compound, case, method, remark, molecular adsorption energy (negative if bound) [eV]
(101) surface of α-cristobalite SiO2 with 4.9 Si–H bonds per nm², "tricarbonyl(trimethylenemethane)ruthenium adsorbed, 1.63 nm² cell", optB88-vdW//r2SCAN+rVV10, not checked against measurements, -0.55